DFT results

We ran r²SCAN on Gd4GaSbS9 (Aea2) and found that its cohesive energy is 4.98 eV per atom. When L12 AlZr3 is calculated with BLYP, the formation energy is -0.29 eV/atom. When defect stannite In2HgTe4 is calculated with r2SCAN+rVV10, Reuss's bound at 300 K, the bulk modulus is 29 GPa. Measurements on it find a bulk modulus of 29.9 GPa (defect stannite, single crystal, 77 K, ultrasonic). When α-B6O is calculated with HSE06+D3, the calculated least direct gap is 2.89 eV. We ran r2SCANh on Ca5B3O9F (Cm) (on the r2SCAN structure) and found that its calculated least direct gap is 5.77 eV. We ran GGA-PBEsol on vacancy-ordered double perovskite Cs2TeI6 and found that its formation energy is -0.82 eV/atom. When CdSr2Ge2OS6 (P-42_1m) (on the r2SCAN structure) is calculated with CAM-B3LYP, the calculated least direct gap is 6.47 eV. In experiments on it, the band gap is 3.13 eV (tetragonal). We ran r2SCAN+rVV10 on rutile MnF2 and found that its cohesive energy is 4.65 eV per atom. When MnF2 (P42/mnm) is measured, the cohesive energy is 294.8 kcal/mol, or 4.261 eV per atom. We ran r2SCAN with independent particles and HSE06's gap, at long wavelengths on cubic BaSnO3 (Pm-3m) (on the r2SCAN structure) and found that its refractive index is 2.00 and its birefringence is 0.000. In experiments on it, the refractive index is 2.09 (cubic perovskite, single crystal, at 600 nm). When orthorhombic FeSi2 is calculated with RPBE, the calculated least direct gap is 0.74 eV. In experiments on it, the smallest direct gap is 0.87 eV (β, 298 K, optical measurements). When delafossite InCuO2 (R-3m) is calculated with r2SCAN0, the calculated least direct gap is 3.84 eV. When CsCl-type AuTm is calculated with RPBE, the formation energy is -0.89 eV/atom.